DFT results

Q: What does r2SCAN give for Ba7Ti2Nb4O21 in R-3m?
A: The rms thermal displacement of O atoms parallel to c at 298 K is 0.087 Å and the u_rms of O perpendicular to c at 298 K is 0.089 Å.

Q: What does r2SCAN give for tetragonal AgCrTeF2 in P4/mmm?
A: The rms thermal displacement of Ag atoms parallel to c at 298 K is 0.228 Å, the u_rms of Ag perpendicular to c at 298 K is 0.104 Å, the rms thermal displacement of Cr atoms parallel to c at 298 K is 0.100 Å, the u_rms of Cr perpendicular to c at 298 K is 0.068 Å, the rms thermal displacement of Te atoms parallel to c at 298 K is 0.116 Å and the u_rms of Te perpendicular to c at 298 K is 0.105 Å.

Task: estimate the r2SCAN result for orthorhombic LaLuO3.
Answer: RMS atomic displacement (La, a axis, 298 K) 0.072 Å, rms displacement of La along the b axis at 298 K 0.084 Å, rms thermal displacement of La atoms parallel to c at 298 K 0.077 Å, RMS atomic displacement (Lu, a axis, 298 K) 0.062 Å, rms displacement of Lu along the b axis at 298 K 0.064 Å and rms thermal displacement of Lu atoms parallel to c at 298 K 0.063 Å

Task: estimate the r2SCAN result for monoclinic Sr2CaAl2P4 in C2/m.
Answer: RMS atomic displacement (Sr, a axis, 298 K) 0.104 Å, rms displacement of Sr along the b axis at 298 K 0.103 Å, rms thermal displacement of Sr atoms parallel to c at 298 K 0.107 Å, RMS atomic displacement (Ca, a axis, 298 K) 0.095 Å, rms displacement of Ca along the b axis at 298 K 0.087 Å and rms thermal displacement of Ca atoms parallel to c at 298 K 0.092 Å

Q: What does r2SCAN give for orthorhombic TmPS in Pnma?
A: The RMS atomic displacement (Tm, a axis, 298 K) is 0.069 Å, the rms displacement of Tm along the b axis at 298 K is 0.068 Å, the rms thermal displacement of Tm atoms parallel to c at 298 K is 0.078 Å, the RMS atomic displacement (P, a axis, 298 K) is 0.087 Å, the rms displacement of P along the b axis at 298 K is 0.080 Å and the rms thermal displacement of P atoms parallel to c at 298 K is 0.079 Å.

Task: estimate the r2SCAN result for monoclinic BiGa2Al(BO3)4 in C2.
Answer: RMS atomic displacement (Al, a axis, 298 K) 0.062 Å, rms displacement of Al along the b axis at 298 K 0.060 Å, rms thermal displacement of Al atoms parallel to c at 298 K 0.064 Å, RMS atomic displacement (B, a axis, 298 K) 0.068 Å, rms displacement of B along the b axis at 298 K 0.062 Å and rms thermal displacement of B atoms parallel to c at 298 K 0.064 Å

Task: estimate the r2SCAN+rVV10 result for monoclinic In2PaBr6 in P21/c.
Answer: RMS atomic displacement (In, a axis, 298 K) 0.241 Å, rms displacement of In along the b axis at 298 K 0.240 Å, rms thermal displacement of In atoms parallel to c at 298 K 0.247 Å, RMS atomic displacement (Pa, a axis, 298 K) 0.167 Å, rms displacement of Pa along the b axis at 298 K 0.179 Å and rms thermal displacement of Pa atoms parallel to c at 298 K 0.160 Å

Q: What does r2SCAN+U give for triclinic LiCrMo2O8 in P-1?
A: The RMS atomic displacement (Mo, a axis, 298 K) is 0.080 Å, the rms displacement of Mo along the b axis at 298 K is 0.075 Å, the rms thermal displacement of Mo atoms parallel to c at 298 K is 0.097 Å, the RMS atomic displacement (O, a axis, 298 K) is 0.105 Å, the rms displacement of O along the b axis at 298 K is 0.111 Å and the rms thermal displacement of O atoms parallel to c at 298 K is 0.117 Å.

Task: estimate the r2SCAN result for orthorhombic Ba2CaWN4 in Fddd.
Answer: RMS atomic displacement (W, a axis, 298 K) 0.069 Å, rms displacement of W along the b axis at 298 K 0.062 Å, rms thermal displacement of W atoms parallel to c at 298 K 0.081 Å, RMS atomic displacement (N, a axis, 298 K) 0.121 Å, rms displacement of N along the b axis at 298 K 0.121 Å and rms thermal displacement of N atoms parallel to c at 298 K 0.128 Å

Task: estimate the r2SCAN+rVV10 result for trigonal InSb3F18 in P-3c1.
Answer: rms thermal displacement of In atoms parallel to c at 298 K 0.094 Å, u_rms of In perpendicular to c at 298 K 0.113 Å, rms thermal displacement of Sb atoms parallel to c at 298 K 0.106 Å, u_rms of Sb perpendicular to c at 298 K 0.108 Å, rms thermal displacement of F atoms parallel to c at 298 K 0.140 Å and u_rms of F perpendicular to c at 298 K 0.142 Å

Q: What does r2SCAN give for tetragonal Al2IrO6 in P42/mnm?
A: The rms thermal displacement of Al atoms parallel to c at 298 K is 0.054 Å, the u_rms of Al perpendicular to c at 298 K is 0.060 Å, the rms thermal displacement of Ir atoms parallel to c at 298 K is 0.041 Å, the u_rms of Ir perpendicular to c at 298 K is 0.044 Å, the rms thermal displacement of O atoms parallel to c at 298 K is 0.059 Å and the u_rms of O perpendicular to c at 298 K is 0.065 Å.

Q: What does r2SCAN give for NaAl(CO3)(OH)2 in Imma?
A: The RMS atomic displacement (H, a axis, 298 K) is 0.156 Å, the rms displacement of H along the b axis at 298 K is 0.132 Å, the rms thermal displacement of H atoms parallel to c at 298 K is 0.149 Å, the RMS atomic displacement (C, a axis, 298 K) is 0.091 Å, the rms displacement of C along the b axis at 298 K is 0.099 Å and the rms thermal displacement of C atoms parallel to c at 298 K is 0.078 Å.

Task: estimate the r2SCAN+rVV10 result for monoclinic KLaSiS4 in P21.
Answer: RMS atomic displacement (K, a axis, 298 K) 0.174 Å, rms displacement of K along the b axis at 298 K 0.170 Å, rms thermal displacement of K atoms parallel to c at 298 K 0.128 Å, RMS atomic displacement (La, a axis, 298 K) 0.103 Å, rms displacement of La along the b axis at 298 K 0.126 Å and rms thermal displacement of La atoms parallel to c at 298 K 0.110 Å

Task: estimate the r2SCAN result for RbBiF6 in R-3.
Answer: rms thermal displacement of Rb atoms parallel to c at 298 K 0.169 Å, u_rms of Rb perpendicular to c at 298 K 0.160 Å, rms thermal displacement of Bi atoms parallel to c at 298 K 0.146 Å, u_rms of Bi perpendicular to c at 298 K 0.127 Å, rms thermal displacement of F atoms parallel to c at 298 K 0.202 Å and u_rms of F perpendicular to c at 298 K 0.173 Å

Q: What does r2SCAN give for tetragonal MgAs2O4 in P42/mbc?
A: The rms thermal displacement of Mg atoms parallel to c at 298 K is 0.067 Å, the u_rms of Mg perpendicular to c at 298 K is 0.092 Å, the rms thermal displacement of As atoms parallel to c at 298 K is 0.080 Å, the u_rms of As perpendicular to c at 298 K is 0.088 Å, the rms thermal displacement of O atoms parallel to c at 298 K is 0.078 Å and the u_rms of O perpendicular to c at 298 K is 0.108 Å.

Task: estimate the r2SCAN result for hexagonal Y3AgGeS7 in P63.
Answer: rms thermal displacement of S atoms parallel to c at 298 K 0.094 Å and u_rms of S perpendicular to c at 298 K 0.091 Å

Q: What does r2SCAN give for monoclinic Dy2O2(SO4) in C2/c?
A: The RMS atomic displacement (O, a axis, 298 K) is 0.093 Å, the rms displacement of O along the b axis at 298 K is 0.086 Å and the rms thermal displacement of O atoms parallel to c at 298 K is 0.085 Å.

Q: What does r2SCAN+U give for rhombohedral Bi2ZnFeO6 in R3?
A: The rms thermal displacement of Bi atoms parallel to c at 298 K is 0.082 Å, the u_rms of Bi perpendicular to c at 298 K is 0.079 Å, the rms thermal displacement of Zn atoms parallel to c at 298 K is 0.095 Å, the u_rms of Zn perpendicular to c at 298 K is 0.085 Å, the rms thermal displacement of Fe atoms parallel to c at 298 K is 0.084 Å and the u_rms of Fe perpendicular to c at 298 K is 0.073 Å.

Q: What does r2SCAN give for SmMg2H7 in P41212?
A: The rms thermal displacement of Sm atoms parallel to c at 298 K is 0.091 Å, the u_rms of Sm perpendicular to c at 298 K is 0.082 Å, the rms thermal displacement of Mg atoms parallel to c at 298 K is 0.098 Å, the u_rms of Mg perpendicular to c at 298 K is 0.090 Å, the rms thermal displacement of H atoms parallel to c at 298 K is 0.154 Å and the u_rms of H perpendicular to c at 298 K is 0.150 Å.

Q: What does r2SCAN give for monoclinic PtP2O7 in P21/c?
A: The RMS atomic displacement (Pt, a axis, 298 K) is 0.060 Å, the rms displacement of Pt along the b axis at 298 K is 0.056 Å, the rms thermal displacement of Pt atoms parallel to c at 298 K is 0.053 Å, the RMS atomic displacement (P, a axis, 298 K) is 0.064 Å, the rms displacement of P along the b axis at 298 K is 0.066 Å and the rms thermal displacement of P atoms parallel to c at 298 K is 0.065 Å.

Q: What does r2SCAN+U give for Sr3Cr(BO3)3 in R-3?
A: The rms thermal displacement of O atoms parallel to c at 298 K is 0.079 Å and the u_rms of O perpendicular to c at 298 K is 0.086 Å.

Q: What does r2SCAN give for monoclinic CuAu2F8 in P21/c?
A: The RMS atomic displacement (F, a axis, 298 K) is 0.131 Å, the rms displacement of F along the b axis at 298 K is 0.129 Å and the rms thermal displacement of F atoms parallel to c at 298 K is 0.146 Å.

Q: What does r2SCAN give for Nd2HgO4 in C2/m?
A: The RMS atomic displacement (O, a axis, 298 K) is 0.081 Å, the rms displacement of O along the b axis at 298 K is 0.093 Å and the rms thermal displacement of O atoms parallel to c at 298 K is 0.082 Å.

Q: What does r2SCAN give for orthorhombic Gd(SO4)F in Pnma?
A: The RMS atomic displacement (O, a axis, 298 K) is 0.114 Å, the rms displacement of O along the b axis at 298 K is 0.134 Å, the rms thermal displacement of O atoms parallel to c at 298 K is 0.096 Å, the RMS atomic displacement (F, a axis, 298 K) is 0.080 Å, the rms displacement of F along the b axis at 298 K is 0.196 Å and the rms thermal displacement of F atoms parallel to c at 298 K is 0.103 Å.

Task: estimate the r2SCAN result for monoclinic InGaAl2O6 in C2/c.
Answer: RMS atomic displacement (Al, a axis, 298 K) 0.067 Å, rms displacement of Al along the b axis at 298 K 0.068 Å, rms thermal displacement of Al atoms parallel to c at 298 K 0.063 Å, RMS atomic displacement (O, a axis, 298 K) 0.079 Å, rms displacement of O along the b axis at 298 K 0.082 Å and rms thermal displacement of O atoms parallel to c at 298 K 0.074 Å

Task: estimate the r2SCAN result for Rb2BaPt2(CN)8 in P4/mmm.
Answer: rms thermal displacement of Rb atoms parallel to c at 298 K 0.188 Å, u_rms of Rb perpendicular to c at 298 K 0.187 Å, rms thermal displacement of Ba atoms parallel to c at 298 K 0.149 Å, u_rms of Ba perpendicular to c at 298 K 0.115 Å, rms thermal displacement of Pt atoms parallel to c at 298 K 0.148 Å and u_rms of Pt perpendicular to c at 298 K 0.130 Å

Q: What does r2SCAN+rVV10 give for triclinic C6H12Li2O12S2 in P-1?
A: The RMS atomic displacement (Li, a axis, 298 K) is 0.149 Å, the rms displacement of Li along the b axis at 298 K is 0.144 Å, the rms thermal displacement of Li atoms parallel to c at 298 K is 0.141 Å, the RMS atomic displacement (H, a axis, 298 K) is 0.192 Å, the rms displacement of H along the b axis at 298 K is 0.176 Å and the rms thermal displacement of H atoms parallel to c at 298 K is 0.174 Å.

Q: What does r2SCAN give for MgPt5As in P4/mmm?
A: The rms thermal displacement of Mg atoms parallel to c at 298 K is 0.084 Å, the u_rms of Mg perpendicular to c at 298 K is 0.083 Å, the rms thermal displacement of Pt atoms parallel to c at 298 K is 0.073 Å, the u_rms of Pt perpendicular to c at 298 K is 0.069 Å, the rms thermal displacement of As atoms parallel to c at 298 K is 0.066 Å and the u_rms of As perpendicular to c at 298 K is 0.073 Å.

Q: What does r2SCAN give for triclinic Sm3(BO3)S3 in P-1?
A: The RMS atomic displacement (O, a axis, 298 K) is 0.089 Å, the rms displacement of O along the b axis at 298 K is 0.101 Å, the rms thermal displacement of O atoms parallel to c at 298 K is 0.091 Å, the RMS atomic displacement (S, a axis, 298 K) is 0.084 Å, the rms displacement of S along the b axis at 298 K is 0.081 Å and the rms thermal displacement of S atoms parallel to c at 298 K is 0.081 Å.

Q: What does r2SCAN give for rhombohedral Na3Sn2ClF6 in R-3c?
A: The rms thermal displacement of Na atoms parallel to c at 298 K is 0.159 Å, the u_rms of Na perpendicular to c at 298 K is 0.136 Å, the rms thermal displacement of Sn atoms parallel to c at 298 K is 0.129 Å, the u_rms of Sn perpendicular to c at 298 K is 0.141 Å, the rms thermal displacement of Cl atoms parallel to c at 298 K is 0.149 Å and the u_rms of Cl perpendicular to c at 298 K is 0.215 Å.

Task: estimate the r2SCAN+rVV10 result for chalcopyrite AgGaSe2.
Answer: rms thermal displacement of Ag atoms parallel to c at 298 K 0.192 Å, u_rms of Ag perpendicular to c at 298 K 0.191 Å, rms thermal displacement of Ga atoms parallel to c at 298 K 0.122 Å, u_rms of Ga perpendicular to c at 298 K 0.119 Å, rms thermal displacement of Se atoms parallel to c at 298 K 0.147 Å and u_rms of Se perpendicular to c at 298 K 0.124 Å

Q: What does r2SCAN give for tetragonal Sr3Cu2Fe2O5S2 in I4/mmm?
A: The rms thermal displacement of O atoms parallel to c at 298 K is 0.108 Å, the u_rms of O perpendicular to c at 298 K is 0.090 Å, the rms thermal displacement of S atoms parallel to c at 298 K is 0.095 Å and the u_rms of S perpendicular to c at 298 K is 0.086 Å.